Calculated properties

HSE06 gives P on C's site next to a vacancy of C in 4H-SiC (P63mc) (4H polytype, charge 0, spin 1/2, on the hexagonal site of C and the quasi-cubic site of C, about Cs symmetry, nucleus: C with 4 Si at 1.87 to 1.95 Å, 3.58 Å from the atom with the most spin, mean of 2 alike) (remark: this charge is never the stable one) a principal ¹³C hyperfine value (smallest in size) of 19.2 MHz, a principal ¹³C hyperfine value (middle in size) of 19.5 MHz, a principal ¹³C hyperfine value (largest in size) of 29.0 MHz and a core-polarization part of the isotropic ¹³C hyperfine coupling of -3.01 MHz.